DFT results

gas-phase abstraction Mo((CH3)3CN)2Cl2 + H → Mo((CH3)3CN)2Cl + HCl | ωB97X-D3(BJ) | Hirshfeld charge q(Mo) in the first product: 0.64 e | distance between the newly bonded H and Cl atoms in the second product: 1.28 Å | Mayer bond order of the new H-Cl bond in the second product: 0.99
formation of MoI3 and CH3I from MoI4 and CH3 via gas-phase abstraction | ωB97X-D3(BJ) | Hirshfeld charge q(Mo) in the first product: 0.35 e | distance between the newly bonded C and I atoms in the second product: 2.12 Å | Mayer bond order of the new C-I bond in the second product: 1.05 | C Hirshfeld charge (product 2): -0.12 e